Computed values

At the r2SCAN level, an SnS-type monolayer of SnS (at -2% strain along the armchair axis with the other axis held, uniform polarization reversal at fixed lattice) (remark: not checked against measurements) shows an activation barrier for polarization switching of 122.80 meV per 4-atom cell.

According to r2SCAN, 2D SnTe (monolayer, SnS prototype) (at -2% strain along the armchair axis with the other axis held, uniform polarization reversal at fixed lattice) (remark: not checked against measurements) has an activation barrier for polarization switching of 9.66 meV per 4-atom cell.

At the HSE06 on r2SCAN+rVV10 geometries level, 2D SnSe (monolayer, SnS prototype) (at -2% strain along the zigzag axis with the other axis held, uniform polarization reversal at fixed lattice) (remark: not checked against measurements; not at this method's own saddle) shows an activation barrier for polarization switching of 57.10 meV per 4-atom cell.

At the LDA level, 2D GeSe (monolayer, SnS prototype) (at +4% strain along the zigzag axis with the other axis held, uniform polarization reversal at fixed lattice) (remark: not checked against measurements) shows an activation barrier for polarization switching of 1.01 meV per 4-atom cell.